Calculations on LiTb6Mg22 [R3m] with r²SCAN (remark: 4f moments left out) yield a net magnetization of 0.00 μB per atom.

Calculations on a neutral vacancy on the O sublattice (VO) in CdMnSiO5 [C2/c] with r²SCAN yield a vacancy-induced change in total magnetic moment of 0.00 Bohr magnetons.

Calculations on Ca2AuN [Cmcm] with r²SCAN yield an elongation of the Wulff shape of 1.08, a flatness of the minimum-surface-energy crystal shape of 1.2, a largest {hkl} Wulff area fraction of 43 %, a mean specific surface energy of the Wulff polyhedron of 0.70 J/m², a formation energy of a 5 nm nanoparticle of -0.809 eV atom⁻¹ and a Wulff shape sphericity Ψ of 0.87.

With r²SCAN+rVV10, we obtain for Pb3Zr2TiO12 [P2/c] a cell volume per atom of 12.4 Å³/atom.

Calculations on the (0 1 0) facet of lithium gadolinium molybdate [P2/c] with r²SCAN yield an E_surf of 0.38 J/m².

Calculations on Cu2V6O15 [P-1] with r²SCAN yield a cell volume per atom of 11.6 Å³/atom.

With rev-vdW-DF2, we obtain for Cs3Li2GeAsP2 [Cmcm] a cell volume per atom of 30.0 Å³/atom.

With r²SCAN, we obtain for SrMnSiO5 [P-1] an energy relative to the most stable decomposition products of 35 meV per atom.